First-principles data

GdMn2Si2 (I4/mmm), (100) surface, 7.7 Å film by HSE03 (remark: doubtful: it includes the strain energy of another functional's geometry) -> surface energy γ 1.65 J m⁻²
BaSrPBr (11-20) surface (R3m), 4.5 Å film by HSE06 -> surface energy γ 0.52 J m⁻²
Ba₂Cu₂BiS₅ (010) surface (C2/m), 8.1 Å film by r²SCAN -> surface energy γ 0.50 J m⁻²
Rh₃In (001) surface (Pmmn), 9.5 Å film by PBEsol -> surface energy γ 1.81 J m⁻²